Task: estimate the DD-r2SCANH result for a neutral selenium vacancy defect in alpha-BiSeO3Cl (periodic cell with 24 atoms).
Answer: calculated maximum gap around the Fermi energy 4.396 eV, calculated HOMO-LUMO gap 4.396 eV, net μ_spin per cell 2 μB and maximum local spin moment 0.921 μB

Task: estimate the r²SCAN result for oxygen-site germanium in CuO (P42/mmc, tetragonal) (12.5% Ge doping).
Answer: cell length a 3.008 Å, c-axis length 5.249 Å, average bond length at the dopant site (4 nearest neighbors) 2.157 Å and relative variation of the volume per atom 10.62 %

Q: What does LDA give for a neutral copper vacancy defect (site 4 of 11) in Cu11Sb3 (Pm, monoclinic) (periodic cell with 28 atoms)?
A: The density of states within about 0.4 eV of the Fermi energy is 0.269 states/eV per atom.

Task: estimate the LDA result for Re substituting for Ga (3-fold site) in FeGa3 (P42/mnm) (1 in 24) (remark: doubtful: it includes the strain energy of another functional's geometry).
Answer: ΔE_sub 2.88 eV